First-principles data

monoclinic Ca2O8Zr3 (C2/m, no. 12) by G0W0@r2SCAN (with r2SCAN's spin-orbit coupling added) -> calculated least direct gap by G0W0 with spin-orbit coupling 6.25 eV, calculated excess of the least direct gap over the band gap by G0W0 with spin-orbit coupling 0.10 eV
orthorhombic O6Pb3Ti (Cmc2_1, no. 36) by G0W0@r2SCAN (with r2SCAN's spin-orbit coupling added) -> calculated least direct gap by G0W0 with spin-orbit coupling 2.38 eV, calculated excess of the least direct gap over the band gap by G0W0 with spin-orbit coupling 0.18 eV
trigonal AlBiO6Te (P312, no. 149) by G0W0@r2SCAN (with r2SCAN's spin-orbit coupling added) -> calculated least direct gap by G0W0 with spin-orbit coupling 4.05 eV, calculated excess of the least direct gap over the band gap by G0W0 with spin-orbit coupling 0.05 eV
trigonal As2Mg2Zn (P3m1, no. 156) by G0W0@r2SCAN (with r2SCAN's spin-orbit coupling added) -> calculated least direct gap by G0W0 with spin-orbit coupling 1.60 eV, calculated excess of the least direct gap over the band gap by G0W0 with spin-orbit coupling 0.26 eV
rhombohedral SbSiTe3 (R-3, no. 148) by G0W0@r2SCAN (with r2SCAN's spin-orbit coupling added) -> calculated least direct gap by G0W0 with spin-orbit coupling 0.79 eV, calculated excess of the least direct gap over the band gap by G0W0 with spin-orbit coupling 0.00 eV
rhombohedral Al2S6Zn3 (R3, no. 146) by G0W0@r2SCAN (with r2SCAN's spin-orbit coupling added) -> calculated least direct gap by G0W0 with spin-orbit coupling 4.27 eV, calculated excess of the least direct gap over the band gap by G0W0 with spin-orbit coupling 0.00 eV
monoclinic AlLi5O8Si2 (P2_1, no. 4) by G0W0@r2SCAN -> calculated least direct gap by G0W0 with spin-orbit coupling 8.35 eV, calculated excess of the least direct gap over the band gap by G0W0 with spin-orbit coupling 0.00 eV
rhombohedral Ba2BiLuO6 (R-3, no. 148) by G0W0@r2SCAN (with r2SCAN's spin-orbit coupling added) -> calculated least direct gap by G0W0 with spin-orbit coupling 3.79 eV, calculated excess of the least direct gap over the band gap by G0W0 with spin-orbit coupling 0.26 eV